Calculated properties

formula; system; method; remark; aluminum 2p3/2 core-electron binding energy shift (ΔCEBE) from the same level in the substrate [eV]
amorphous Al2O3 with 7.2 OH per nm²; "surface Al atom (bonded to 6 O; 2.8 Å below the surface's top heavy atom)"; HSE06 ΔSCF on r2SCAN+rVV10 geometries; "one small patch, and a learned potential made the glass; the surface is metastable, as it has a lower form"; 0.46